Calculated properties

Crystal & Symmetry & Method & Remark & Formation energy [eV/atom] & experiment \\
\hline
In3PtMn2 & P4/mmm, tetragonal & SOGGA & - & 0.01 & - \\
C26H10N4Te4 & P-1, triclinic & r²SCAN+D3(BJ) & - & 0.24 & - \\
TiCu2S3 & Cc, monoclinic & DFT (PBEsol) & - & -0.76 & - \\
B5AlN4P2 & R3 & r2SCAN meta-GGA & - & -0.67 & - \\
PtLaCd2 & Cmcm, orthorhombic & GAM & doubtful: it includes the strain energy of another functional's geometry & -0.42 & - \\
Ga3Al3Pd4 & P2/c, monoclinic & DFT (PBEsol) & - & -0.67 & - \\
mercury monoxide & P6_3mc, hexagonal & DFT (PBEsol) & - & -0.23 & HgO (Pnma): formation enthalpy = -90.71 kJ/mol (298 K, red form) \\
VHfO4 & C2/m, monoclinic & mBEEF & doubtful: it includes the strain energy of another functional's geometry & -3.21 & - \\
Mn2NiAl3 & P4/mmm & DFT-LDA & - & -0.35 & - \\
Cu6LuS8 & Fm-3m, cubic & optB86b-vdW & doubtful: it includes the strain energy of another functional's geometry & -0.43 & - \\
Cd2CaS3 & C2/m, monoclinic & DFT (PBEsol) & - & -1.10 & - \\
CdGeS2 & P4/mmm & PET-OMat-S (machine-learned potential) & - & -0.35 & - \\
SnFe7 & I4/mmm, tetragonal & DFT-LDA & - & 0.05 & - \\
Zr3PtS6Se2 & R-3m, rhombohedral & DFT (PBEsol) & - & -1.13 & - \\
Sn2NbS6 & C2/m, monoclinic & r²SCAN+rVV10 & doubtful: it includes the strain energy of another functional's geometry & -0.75 & - \\
InCdPS & R3m, rhombohedral & RPA@r²SCAN & - & -0.57 & - \\